DFT results

[r²SCAN] TbOs2Si2 (space group I4/mmm): average interband ε₂ between 800 and 2500 nm = 24
[r²SCAN] Ca2YPt (space group P4mm): density of states at the Fermi level = 0.62 per eV per atom
[r²SCAN] BaRu2Sn2B (space group P4/mmm): number of electrons in occupied 5p states per Ba atom = 5.9, centroid of the occupied Ba 5p PDOS (EF = 0) = -14.03 eV, number of electrons in occupied 4d states per Ru atom = 7.5, centroid of the occupied Ru 4d PDOS (EF = 0) = -2.84 eV, number of electrons in occupied 5s states per Sn atom = 1.5, centroid of the occupied Sn 5s PDOS (EF = 0) = -7.91 eV
[r²SCAN+rVV10] Cs6Au2OBr2 (space group C2/m): number of electrons in occupied 5p states per Cs atom = 6.0, barycentre of the filled part of the Cs 5p band referenced to the valence band edge Ev = -8.66 eV, number of electrons in occupied 5d states per Au atom = 10, barycentre of the filled part of the Au 5d band referenced to the valence band edge Ev = -2.40 eV, number of electrons in occupied 2p states per O atom = 5.4, barycentre of the filled part of the O 2p band referenced to the valence band edge Ev = -0.06 eV
[r²SCAN+rVV10] C30H32N4O2S2 (space group P-1): atomic volume = 9 A^3/atom
[r²SCAN] PdSeF6 (space group R-3): atomic volume = 14 A^3/atom
[r²SCAN] Ra2Mn2OSe2F2 (space group I4/mmm): hole eff. mass (ab plane) = 1.3 m0
[r²SCAN+rVV10 shifted to the HSE06 gap] CaLa2Se4 (space group Fd-3m): n(0) = 2.28, optical permittivity ε_opt = 5.19, real part of the complex refractive index at 589 nm = 2.43, Abbe number Vd = 11, direct absorption edge (α = 1 μm⁻¹) = 3.23 eV, calculated absorption onset relative to the band gap = 0.18 eV
[r²SCAN] Sc2Zn5In (space group Cmcm): CIE L* = 76, color coordinate a* = 6, CIELAB b* (+ yellow, − blue) = 8, C* (CIELAB color) = 10
[r²SCAN+U] Ra2YCu2CoO7 (space group Pmmm): Co–O nearest-neighbor distance = 1.79 Å, Cu–O nearest-neighbor distance = 1.95 Å, Y–O nearest-neighbor distance = 2.40 Å, Ra–O nearest-neighbor distance = 2.79 Å
[r²SCAN+rVV10] LaPoBr (space group Pnma): Vzz at the La nucleus = 1.28 ×10²¹ V/m², La quadrupolar asymmetry parameter ηQ = 0.15, La quadrupolar coupling magnitude = 6.39 MHz, maximum lanthanum nuclear quadrupole resonance (NQR) frequency = 1.37 MHz, Vzz at the Po nucleus = -16.6 ×10²¹ V/m², Po quadrupolar asymmetry parameter ηQ = 0.16
[HSE] CaZn2(OH)6·2H2O (space group P21/c): calculated smallest direct band-gap energy Eg,dir = 5.47 eV, calculated fundamental gap including spin–orbit effects = 5.47 eV